Within r²SCAN, cubic BAs (space group F-43m) (in tension along [100], other stresses relaxed) is found to have a shortest B-As distance (among the unstrained crystal's neighbours, at the highest stress) of 2.31 Å and a longest B-As distance (among the unstrained crystal's neighbours, at the highest stress) of 2.31 Å.